compound  symmetry  case  functional  remark  result
silicon  Fd-3m, #227  ordered As-for-Si substitution (1 per 16 Si sites), neutral Si15As supercell, space group F-43m, (111)[11-2] shear, all other stress components relaxed  r²SCAN  not checked against measurements; earlier instabilities weren't tested  ideal shear strength (first peak of the true stress) 8.72 GPa; engineering shear strain at the peak stress 36.7 %; change in the ideal shear strength from the pure host's -7.8 %
hexagonal aluminum nitride  P63mc, #186  B4 structure, fully relaxed (pure) shear in the (0001)[2-1-10] system  GGA-PBEsol  the same calculation in r2SCAN missed its lab check  ideal shear strength (first peak of the true stress) 17.5 GPa